{"compound": "BeTe", "space_group": "F-43m", "system": "in shear on (111) along [1-10], other stresses relaxed", "method": "r²SCAN", "minimum Be–Te distance at maximum stress among atoms that are neighbors in the unstrained crystal [angstrom]": 2.39, "max. Be-Te interatomic distance at max. stress (zero-strain neighbor list) [angstrom]": 2.67}